Calculated properties

Calculations on cubic BaSnO3 with r²SCAN, harmonic yield a lowest zone-center optical phonon frequency from r2SCAN (imaginary modes shown as negative) of 132 cm^-1, a highest Γ-point phonon frequency without LO-TO splitting (r2SCAN) of 615 cm^-1, a lowest r2SCAN phonon frequency at zone-boundary points q = G/2 (negative if imaginary) of 77 cm^-1, a frequency of the leading phonon instability in r²SCAN (negative, 0 if no mode is unstable) of 0 cm^-1, a phonon cutoff frequency from r2SCAN of 754 cm^-1 and a mean vibrational frequency from the r²SCAN functional of 291 cm^-1. In experiments on it, the highest zone-centre phonon is 723 cm⁻¹ (cubic perovskite, single crystal, LO3 mode, flux-grown, far-IR spectroscopy).